Computed values

Q: What does PBEsol give for Ti4Ta5W4Al3 (Fm-3m)?
A: The modulus of rigidity (G) is 69 GPa and the elastic modulus (E) is 185 GPa.

Task: estimate the r2SCAN result for Ba₄Hf₂Nb₄O₁₃ (I4/mmm).
Answer: modulus of rigidity (G) 91 GPa and elastic modulus (E) 230 GPa

Q: What does HSE06 give for Na₁₀H(CH₃)(CN₂)₄ (P1̄)?
A: The calculated minimum direct energy gap is 4.85 eV.

Q: What does r2SCAN give for a (101̄1) slab of NbP (P6̄m2)?
A: The surface energy γ is 2.19 J m-2.

Q: What does r2SCAN give for Sc₂Hf₂Hg₂InB₈ (P3m1)?
A: The cell volume per atom is 12.9 Å³ per atom.

Task: estimate the r2SCAN+rVV10 result for Na8(O2)(OH)6 (P-1).
Answer: modulus of rigidity (G) 18 GPa and elastic modulus (E) 46 GPa

Q: What does r2SCAN give for ScAl₄N₅ (P6₃mc)?
A: The cell volume per atom is 10.8 Å³ per atom.

Task: estimate the r2SCAN result for Zr₄NbHgCdTlB₈ (P31m).
Answer: cell volume per atom 13.2 Å³ per atom

Task: estimate the r2SCAN result for CsHf5N6 (R-3m).
Answer: modulus of rigidity (G) 113 GPa and elastic modulus (E) 283 GPa

Q: What does r2SCAN+rVV10 give for Ba₂W₃S₈ (P321)?
A: The magnetic moment is 0.00 Bohr magnetons per atom.

Q: What does r2SCAN+U give for La12CuNi5O24 (P-1)?
A: The calculated band gap is 1.51 eV.

Q: What does HSE06 give for orthorhombic perovskite NaZnF₃?
A: The magnetic moment is 0.00 Bohr magnetons per atom.

Q: What does r2SCAN+rVV10 give for Ag₁₀GaAl₅F₂₈ (P4/m)?
A: The formation energy per atom is -2.59 eV/atom.

Q: What does r2SCAN give for Ti₆Ru₃ZnAl₂ (I4/mmm)?
A: The bulk modulus K is 170 GPa.

Task: estimate the r2SCAN result for La4As2Se3 (Immm).
Answer: cell volume per atom 32.6 Å³ per atom

Task: estimate the r2SCAN+U result for TbCrO3 (Pnma).
Answer: theoretical density 7.81 g/cm3 and energy relative to competing phases -79 meV per atom

Q: What does r2SCAN give for Hf3AlSi2 (Cmcm)?
A: The modulus of rigidity (G) is 88 GPa and the elastic modulus (E) is 219 GPa.

Q: What does r2SCAN give for the (001) surface of LaMn2AuTe2O12 (P-1)?
A: The *CO adsorption energy ΔE from r2SCAN is -2.36 eV, the *NO adsorption energy ΔE from r2SCAN is 1.92 eV and the ΔE_ad(CO) − ΔE_ad(NO) from DFT with r²SCAN is -4.28 eV.

Task: estimate the r2SCAN result for Sr4Zn2O (P4/nmm).
Answer: cell volume per atom 28.1 Å³ per atom

Task: estimate the r2SCAN result for PdThSe₂ (P2₁/c).
Answer: cell volume per atom 22.6 Å³ per atom

Q: What does HSE06 give for CsBaSb (Pnma)?
A: The calculated minimum direct energy gap is 1.89 eV and the calculated band gap including spin-orbit coupling is 1.84 eV.

Task: estimate the r2SCAN+rVV10 result for NaInGe₂ (C222₁).
Answer: calculated band gap 0.44 eV

Q: What does r2SCAN give for the (012) surface of LuSc22MoSe24S24 (P1)?
A: The surface energy γ is 0.49 J m-2.

Q: What does the study of a defect (r2SCAN+rVV10, against HSE06's band edges) give for an interstitial H atom (Hᵢ) in Cu₂AuTaTe₄ (P4̄2m)?
A: The defect formation enthalpy at mid-gap E_F under the growth conditions most favourable to the defect is 1.72 eV.

Task: estimate the r2SCAN result for a (112) slab of Pt₃Sn (I4/mmm).
Answer: surface energy γ 1.20 J m-2

Task: estimate the r2SCAN result for a (001) slab of Ti₄PdZnGa₁₀ (Pmmm) (remark: on the PdZn side of (001), next to Pd).
Answer: dissociative adsorption barrier of gas-phase H₂ (r2SCAN) 0.47 eV and E_TS(H₂ dissociation, r²SCAN) 0.47 eV

Q: What does r2SCAN give for a neutral vacant Sr site (Va_Sr) in SrIr₂Si₂ (I4/mmm)?
A: The ΔM_tot per vacancy is 0.00 μB.

Q: What does HSE06 give for SbB₃N₃F₃ (P2₁)?
A: The calculated band gap is 4.33 eV.

Q: What does r2SCAN give for a (112) slab of Ta₄Mo₃Os (Pmmm)?
A: The surface energy γ is 3.04 J m-2.

Task: estimate the the study of doping limits (r2SCAN+rVV10, against HSE06's band edges) result for Ba₂ScInTeSe₄ (Cmc2₁).
Answer: n-type doping limit below the conduction band minimum 0.10 eV

Q: What does HSE06 give for Cs₅Rb₁₀Cu₁₅SbO₄(AsO₄)₉ (Cm)?
A: The calculated band gap is 3.24 eV.

Q: What does r2SCAN give for a (210) slab of Cd₄BeS₅ (I4̄)?
A: The surface energy γ is 0.47 J m-2.